First-principles data

Compound; System; Functional; Remark; Result
m-HfO2(-111) surface, modified from bare by replacing O with 2 F (3.1 nm⁻²); recoil ejection of Hf from the surface, outward normal kick of 23.71 eV, Hf site with 4 Hf-O and 3 Hf-F bonds to the surface, 1.78 Å down from the uppermost atom, 1.31 nm² surface cell at 0 K, one trajectory; r²SCAN molecular dynamics; -; "rise in potential energy 10.21 fs into the simulation 1.85 eV; rise in potential energy 21.79 fs into the simulation 4.85 eV; rise in potential energy 34.71 fs into the simulation 7.18 eV; rise in potential energy 46.87 fs into the simulation 9.44 eV; rise in potential energy 63.83 fs into the simulation 12.14 eV; rise in potential energy 85.08 fs into the simulation 13.50 eV"
initially bare Si(100), with buckled dimers (p(2×2)), after adding 13.5 F per nm²; one impact of a neutral 50 eV Ar atom, incident along the normal, on a line that passes 1.99 Å from F 0.9 Å above the top and 1.23 Å from F 0.2 Å below the top, slab at 0 K, depths below the host's highest atom, negative above it; r²SCAN molecular dynamics; one trajectory, not a mean; "rise in potential energy 0.8 fs into the simulation -0.02 eV; rise in potential energy 5 fs into the simulation 0.03 eV; rise in potential energy 9.2 fs into the simulation 0.42 eV; rise in potential energy 13.4 fs into the simulation 2.01 eV; rise in potential energy 17.8 fs into the simulation 6.32 eV; rise in potential energy 21.5 fs into the simulation 9.02 eV"
initially clean Ge(100)-p(2×2) (asymmetric dimers) with 1.6 O/nm² added; recoil ejection of GeO from the surface, single trajectory, E_recoil = 6.565 eV, whole-group kick of GeO (shared ligands counted) outward along the normal, 3 Ge-Ge + 1 Ge-O + 1 O-Ge anchoring bonds, Ge depth 0.82 Å below the highest atom, 1.28 nm² cell at 0 K; r²SCAN molecular dynamics; -; "rise in potential energy 180.13 fs into the simulation 5.16 eV; rise in potential energy 237.76 fs into the simulation 5.16 eV"
HCl-dosed α-quartz SiO2(0001) (9.7 geminal silanols nm⁻², 5.6 HCl nm⁻²); one impact of a neutral 25 eV Ar atom, incident along the normal, on a line that passes 1.41 Å from Cl 2.6 Å above the top and 1.92 Å from H 2.7 Å above the top, slab at 0 K, depths below the host's highest atom, negative above it; r²SCAN molecular dynamics; "the total energy wasn't well conserved; one trajectory, not a mean"; "rise in potential energy 1.2 fs into the simulation 0.00 eV; rise in potential energy 7.1 fs into the simulation 0.11 eV; rise in potential energy 13 fs into the simulation 0.88 eV; rise in potential energy 19 fs into the simulation 3.72 eV; rise in potential energy 24.1 fs into the simulation 5.79 eV; rise in potential energy 26.7 fs into the simulation 5.13 eV"